We ran DFT (PBEsol) on YMn2AlC (space group Cmcm) and found that its modulus of elasticity in shear is 67 GPa and its elastic modulus (E) is 172 GPa.
We ran DFT (r2SCAN) on ScMo2N3 (space group P3m1) and found that its ρ is 7.40 g cm⁻³, its energy relative to competing phases is 46 meV/atom and its cohesive energy is 5.99 eV/atom.
We ran r²SCAN+DMFT at 600 K with a fixed double counting on CaMgCoNi3 (space group R3m) (double counting: fixed, bands: r2scan, kelvin: 600) and found that its magnetic-ion share of the DMFT DOS at the gap edge where that share is smaller (0 if gapless or if a wide band sets the gap) is 0.00 %.
When Co7Zn (space group Fm-3m) is calculated with DFT (r2SCAN), the cell volume per atom is 11.2 Å3/atom.
We ran DFT (r2SCAN) on Ba4BiFe5O13 (space group P63mc) and found that its magnetic moment is 0.00 μB/atom.
We ran DFT (r2SCAN) on Fe3N2S (space group Cc) and found that its bulk modulus is 127 GPa.
When Ru2Pd3Sb5 (space group Pnma) is calculated with r²SCAN+rVV10, the ρ is 9.74 g cm⁻³, the energy relative to competing phases is 36 meV/atom, the cohesive energy is 4.40 eV/atom and the N(EF) is 0.44 per eV per atom.
We ran r²SCAN+U on Y4Cu4O9 (space group Pmm2) and found that its calculated smallest direct gap is 0.81 eV.
When the (112) surface of Mn3Ir (space group I4/mmm) is calculated with DFT (r2SCAN), the specific surface energy is 1.81 J m⁻².
We ran DFT (r2SCAN) on YCu4Sn (space group F-43m) and found that its ρ is 8.16 g cm⁻³, its energy relative to competing phases is 142 meV/atom, its cohesive energy is 4.02 eV/atom and its N(EF) is 0.58 per eV per atom.
When MnV11N6H2 (space group Imm2) is calculated with DFT (r2SCAN), the bulk modulus is 197 GPa.
When Ta2NiH3 (space group Pna21) is calculated with DFT (r2SCAN), the enthalpy of formation is -0.19 eV/atom.